Ru3VSi2 (No. 123) was studied in PBEsol+DMFT, where its long-time d-shell moment in the paramagnet (maximum over sites) equals 0.483 μB and its largest instantaneous d-electron local moment equals 1.887 μB. Within PBEsol+DMFT, a neutral interstitial Li atom (Li_i) in NiTeO4 (No. 74) (periodic cell with 24 atoms) (remark: not the ground state) is found to have a long-time d-shell moment in the paramagnet (maximum over sites) of 1.882 μB and a largest instantaneous d-electron local moment of 1.919 μB. Within PBEsol+DMFT, a neutral Ni vacancy (V_Ni) (site 1 of 3) in Ni5Ba6O15 (No. 155) (periodic cell with 26 atoms) is found to have a long-time d-shell moment in the paramagnet (maximum over sites) of 0.046 μB and a largest instantaneous d-electron local moment of 1.148 μB. W substituting for V in VPtGa (Cmcm) (1 in 8) was studied in PBEsol+DMFT, where its long-time d-shell moment in the paramagnet (maximum over sites) equals 1.920 μB and its largest instantaneous d-electron local moment equals 2.558 μB. Within PBEsol+DMFT, Zn substituting for Mn in MnAu2 (Pnma) (1 in 8) is found to have a long-time d-shell moment in the paramagnet (maximum over sites) of 3.851 μB and a largest instantaneous d-electron local moment of 3.938 μB. LaMnAl3 (R-3m) was studied in PBEsol+DMFT, where its long-time d-shell moment in the paramagnet (maximum over sites) equals 0.254 μB and its largest instantaneous d-electron local moment equals 1.855 μB. Within PBEsol+DMFT, AlFe2B2 MAB phase is found to have a long-time d-shell moment in the paramagnet (maximum over sites) of 0.704 μB, a largest instantaneous d-electron local moment of 1.780 μB and a mass enhancement m*/m of 2.217. Within PBEsol+DMFT, Ni6PtCo2 (No. 12) is found to have a long-time d-shell moment in the paramagnet (maximum over sites) of 1.277 μB, a largest instantaneous d-electron local moment of 1.758 μB and a mass enhancement m*/m of 2.582.